Calculations on Co1 Mn1 S2 (space group R-3m, #166) ([0001] axis strained uniaxially by +2%) with TPSS yield a net magnetization of 1.40 μB per atom.

With LDA, we obtain for Bi1 Mn1 Sn1 (space group Fmmm, #69) (-2.25% (010) biaxial strain) a net magnetization of 0.95 μB per atom.

With PBE, we obtain for LaAgV2O6 (space group P4/mmm) (at 4 GPa) a net magnetization of 0.19 μB per atom.

Calculations on Re1 S1 Te1 (space group P-6m2, #187) with r2SCAN yield a net magnetization of 0.13 μB per atom.

Calculations on Co1 Ir1 Ni1 (space group P3m1, #156) (shear strain of +4.5% between the [0001] and [11-20] directions) with PBE (remark: doubtful) yield a net magnetization of 0.00 μB per atom.

With PBEsol, we obtain for Hg4Cr2As3I3 (space group Pm) (+1.5% biaxial strain in the (100) plane) a net magnetization of 0.65 μB per atom.

With revTPSS, we obtain for CaCu5-type lanthanum pentanickel a net magnetization of 0.26 μB per atom.

With PBE, we obtain for Co2 Ni1 Pt3 (space group P-3m1, #164) a net magnetization of 0.94 μB per atom.

Calculations on Co1 Mg1 O2 (space group Pmn21, #31) (-1% (010) biaxial strain) with PBE+U yield a net magnetization of 0.75 μB per atom.

Calculations on Co2 Ni1 Rh1 (space group P3m1, #156) with r2SCAN yield a net magnetization of 1.29 μB per atom.

With PW91, we obtain for As2 Mn1 Nb1 (space group P-3m1, #164) (biaxially strained by +2% in the (0001) plane, cell otherwise fixed) a net magnetization of 0.60 μB per atom.

With LDA, we obtain for Co6 Ge1 Si1 Ta1 (space group P-6, #174) ((0001)-layered antiferromagnetic order) a net magnetization of 0.00 μB per atom.